First-principles data

- Ba2Al4AsP3 (P21, no. 4), -1.5% uniaxial strain along [100]: r²SCAN+D3(BJ)+SOC reciprocal of the direction-averaged inverse hole effective mass 0.818 m_0